Simulation summary

According to ωB97X-D3(BJ), gaseous WO(CH3S)F3 has a dipole moment of 2.57 D.
At the rev-vdW-DF2 level, TaH3* → TaH2* + H* on the N-terminated ε-TaN(10-11) surface (remark: this method missed its lab check) shows an activation barrier from the adsorbed reactant of 0.56 eV.
At the r2SCAN ΔSCF on HSE06 geometries level, a C atom (bonded to 1 C at 1.56 Å and 3 Si at 1.90 to 1.95 Å; bonded to the added C; 1.1 Å into the 4H-SiC from the interface) at interstitial C (charge -1; spin moment 1 μB; 0.9 Å into the 4H-SiC from the interface) in a stack of SiO2 on 4H-SiC(1-100) (remark: atoms' shifts narrowly missed their lab check; one small model of the interface; the mean of any spin-split line; includes a wider rearrangement of the stack; atoms move off their sites) shows a core-level C 1s binding-energy shift (relative to the same atom without the defect) of 0.19 eV.
According to DD-PBE0 on HSE06 geometries, the Y_Hf–Sr_Hf center in hafnium zirconate in #7 (polar orthorhombic phase, Hf and Zr in alternate (001) planes, charge 0, spin 1/2, about C1 symmetry, nucleus: O with 2 Zr at 2.11 to 2.13 Å, 1 O at 2.30 Å and 1 Sr at 2.45 Å, with the most spin) (remark: a lower, rearranged state exists) has an isotropic ¹⁷O hyperfine coupling a of -46.9 MHz, an axial ¹⁷O hyperfine coupling b (A∥ = a + 2b) of -103 MHz, a quadrupole coupling eQVzz/h of ¹⁷O of -11.3 MHz and a net spin on the atom (in its Voronoi cell) of 0.667 electrons.